Simulation summary

compound; symmetry; system; functional; remark; integrated spin magnetization in the atom's Voronoi volume [electrons]; s-orbital spin population in the atom's PAW sphere [electrons]; atomic p spin population ρ_p (PAW sphere) [electrons]; d-projected spin magnetization within the atom's PAW sphere [electrons]
diamond cubic Si; Fd-3m; Au on Si's site, charge 0, spin 1/2, about C1 symmetry, nucleus: Si with 4 Si at 2.35 to 2.36 Å, 7.79 Å from the atom with the most spin; HSE06; "not the lowest state that a search found; the ground state is unsure"; 0.031; 0.002; 0.012; 0.001